First-principles data

When the surface step CCCC* ⟶ CCC* + C* on the silicon-terminated (112) facet of tetragonal WSi2 is calculated with RPBE//rev-vdW-DF2 (remark: the surface itself rearranges; the barrier may be too low, as DFT didn't follow the whole path; the barrier may be far too high, as the path may not begin at the reactant's lowest pose), the E_a from the adsorbed reactant is 1.50 eV.
We ran DFT-r2SCAN on a Ga atom (bonded to 4 O; 3.64 Å from the defect) at an O vacancy holding two H (charge +2; as one H on metal and a hydroxyl; the missing O was bonded to 2 In and 1 Zn; nearest metals In at 2.0 Å, Zn at 2.5 Å, Zn at 2.8 Å, Zn at 3.7 Å and Ga at 4.0 Å) in low-density non-crystalline InGaZnO4 (mass density 4.75 g/cm³) (remark: not checked against measurements; a learned potential made the glass; includes a lasting rearrangement of the glass; without the cell's charged background, about 0.2 eV higher per unit of positive charge; with the core hole its sign may differ) and found that its Ga 1s XPS binding energy shift (initial-state approximation) referenced to the mean of all Ga sites in the defect-free film is 0.47 eV and its initial-state Ga 1s core-level binding energy shift relative to the same atom in the defect-free structure is 0.08 eV.
When the reaction TiCpN* → TiN* + (Cp)* on N/Ti-terminated TiN(100) is calculated with optB88-vdW//rev-vdW-DF2 (remark: this method puts whole depositions too far uphill), the energy of reaction with all species adsorbed separately is 1.43 eV.
We ran ωB97M-V//ωB97X-D3(BJ) on the gas-phase dissociative ionization e⁻ + W(CO)5(NCMe) → W(CO)5⁺ + MeCN + 2 e⁻ (NCMe: acetonitrile) (remark: not checked against measurements; far from the other functionals) and found that its thermodynamic threshold (T = 0 K) is 9.36 eV.
We ran ωB97M-V/SMD//B3LYP-D4 on the first transition state (TS1) for OH⁻ attack on Si(OSiH3)2Cl-OSiH3 (a cluster representing SiO2) leading to Si–O bond rupture in water (3 further explicit waters, etchant at 1 mol/L, associative path; at this point: Si-O forms and H transfer) and found that its WBI(Si–O_leaving) is 0.66, its IAO partial charge of the central Si is 1.73 e, its IAO atomic charge on the departing O atom is -1.02 e and its Wiberg index of the developing Si···O bond is 0.19.
We ran DFT-r2SCAN on As on C's site in C in Fd-3m (in its lowest form at each charge) and found that its minimum principal component of the elastic dipole tensor for q = 0 (positive = expansive) is 26.3 eV, its middle principal value of the elastic dipole tensor P_ij at q = 0 (positive = expands the crystal) is 37.1 eV and its P_1 in the 0 charge state (elastic dipole principal values ordered P_1 ≥ P_2 ≥ P_3, positive for dilatation of the crystal) is 37.1 eV.
We ran RPBE//rev-vdW-DF2 on MoO(CH2CHCH2)* → MoO* + CH2CHCH2* on Mo(321) (remark: this method puts whole depositions too far uphill) and found that its energy of reaction with all species adsorbed separately is -0.53 eV.
We ran ωB97M-V without VV10//ωB97X-D3(BJ) on gaseous WF5(NEt2) (name: (diethylamido)pentafluorotungsten) (remark: not checked against measurements) and found that its mean static electronic polarisability is 16.0 Å^3.
We ran optB88-vdW//rev-vdW-DF2 on the reaction Al(C2H5)2Cl* → Al(C2H5)2* + Cl* on Al/Sc-terminated Al3Sc(111) (remark: this method puts whole depositions too far uphill) and found that its energy of reaction with all species adsorbed separately is -0.02 eV.
When the reaction Al(CH3)(Cp)* → Al(Cp)* + CH3* on Al/Co-terminated CoAl(110) is calculated with r2SCAN+rVV10//rev-vdW-DF2 (remark: this method puts whole depositions too far uphill; the slab's lower magnetic state isn't used), the energy of reaction with all species adsorbed separately is 0.34 eV.
When the nitrogen–vacancy complex (N_O–v_La) in rhombohedral lanthanum aluminium oxide (charge +2, C1 symmetry, local vibrational mode: the 2nd highest of 3 found about its light atoms, an asymmetric O-N-O stretch) is calculated with RPBE at r2SCAN's lattice (remark: its lab check passed, but had no case like this; the structure may be metastable in r2SCAN; further local modes may be missing), the harm. freq. is 1030 1/cm.
When an O atom (bonded to C; accepting an H bond from N, accepting an H bond from O) of intact adsorbed hexafluoroacetylacetone (enol) on β-Si3N4(0001) (6.0 NH2/nm², 6.0 NH/nm²) (surface concentration Γ = 0.67 nm⁻²) is calculated with HSE06 ΔSCF on r2SCAN+rVV10 geometries (remark: its lab check passed, but had no case like this; at best metastable, as a reacted form is lower), the BE(O 1s) relative to E_vac of the surface prior to adsorption (single-line experimental calibration) is 534.40 eV.
We ran DFT-HSE06 on C on O's site next to N on O's site in monoclinic HfO2 in P21/c (charge 0, spin 1/2, on the O site with 4 Hf at a mean 2.20 Å and the O site with 3 Hf at a mean 2.08 Å, about C1 symmetry, nucleus: O with 3 Hf at 2.02 to 2.14 Å, 2.92 Å from the atom with the most spin) (remark: this charge is never the stable one) and found that its smallest-magnitude principal value of the ¹⁷O hyperfine tensor is -4.87 MHz, its intermediate-magnitude principal value of the ¹⁷O hyperfine tensor is -5.00 MHz, its largest-magnitude principal value of the ¹⁷O hyperfine tensor is -16.5 MHz and its core contribution to the ¹⁷O Fermi contact term is 2.93 MHz.
We ran ωB97M-V/C-PCM//B3LYP-D4 on the wet-etch step in which aqueous OH⁻ breaks the B-O bond of the B2O3 cluster model B(OH)2-OB(OH)2 (extra explicit waters: 3, etchant: 1 M, mechanism: associative, path: alternative to the lowest found) (remark: this method missed its lab check) and found that its effective activation Gibbs energy at 25 °C (maximum rise above the lowest preceding minimum, reactants included) is 54.0 kJ/mol.
When an ordered monolayer of the sulfonic acid C18H38O3S (R-SO3H → RSO3* + ½ H2, R = octadecyl) on bare Ru(0001) is calculated with r2SCAN+rVV10 on rev-vdW-DF2 geometries (remark: not checked against measurements; a small difference, which magnifies errors), the energy change per molecule added on taking the packing density from 3.17 to 3.97 per nm² (negative if energy is released) is -4.0 eV and the energy change per molecule added on taking the packing density from 3.97 to 4.54 per nm² (negative if energy is released) is -4.1 eV.
When wurtzite AlN with Sb on 16.7% of the cation sites (stress-free, one quasi-random Al40Sb8N48 cell) is calculated with DFT-PBEsol (remark: not checked against measurements), the a lattice parameter is 3.193 angstrom and the c is 5.140 angstrom.